Calculated properties

Q: What does hybrid DFT (HSE06) give for trigonal Tl2SbAsO6 (P-31c, trigonal)?
A: The calculated least direct gap is 3.40 eV.

Task: estimate the hybrid DFT (HSE06) result for tetragonal Ag3PSe4 (I-42m, tetragonal).
Answer: calculated least direct gap 1.38 eV

Q: What does r2SCAN+U+rVV10 give for orthorhombic MnLiO2 (Pnma, orthorhombic)?
A: The calculated least direct gap is 2.08 eV.

Task: estimate the r2SCAN+rVV10 result for tetragonal AlNaTe2 (P-4m2, tetragonal).
Answer: calculated least direct gap 1.73 eV

Task: estimate the hybrid DFT (HSE06) result for monoclinic Lu8YbSr3O16 (Pm, monoclinic).
Answer: calculated least direct gap 2.32 eV and density 8.95 g/cm³

Task: estimate the hybrid DFT (HSE06) result for rhombohedral SrTiB2O6 (R-3, rhombohedral).
Answer: calculated least direct gap 4.96 eV

Task: estimate the HSE06+D3 result for CdAu2HfO4 (P2/m).
Answer: calculated least direct gap 2.79 eV, density 10.55 g/cm³ and energy above competing phases 149 meV/atom

Task: estimate the r2SCAN+U result for K3CoF6 (P-1).
Answer: calculated least direct gap 3.79 eV